| formula | space group | theory | remark | top optical phonon [cm⁻¹] |
|---|---|---|---|---|
| CdGeCS | Pmm2 | PET-MAD-S 1.6 (machine-learned potential) | without LO-TO splitting | 709 |
| PbHgSeTe | P3m1 | PET-OMAD-S (machine-learned potential) | without LO-TO splitting | 144 |